formula  symmetry  system  theory  remark  axial hyperfine parameter b of ⁹¹Zr (defined by A∥ = a + 2b) [MHz]
monoclinic ZrO2  P21/c  Cl on O's site next to Sc on Zr's site, charge -1, spin 1/2, on the O site with 3 Zr at a mean 2.09 Å, about C1 symmetry, nucleus: Zr with 6 O at 2.11 to 2.28 Å and 1 Cl at 2.44 Å, with the most spin  r²SCAN on HSE06 geometries  hardly checked against measurements for such a metal; the orbital term is left out, and may be large; the isotropic part lacks core polarization; in a test radical the isotropic part was over 25% off the all-electron value  -8.48
HfZrO4  Pc  Mg on Hf's site next to W on Hf's site, polar orthorhombic phase, Hf and Zr in alternate (001) planes, charge -2, spin 1, about C1 symmetry, nucleus: Zr with 7 O at 2.07 to 2.31 Å, 3.4 Å from the atom with the most spin  PBEsol on HSE06 geometries  hardly checked against measurements for such a metal; the isotropic part lacks core polarization  -0.58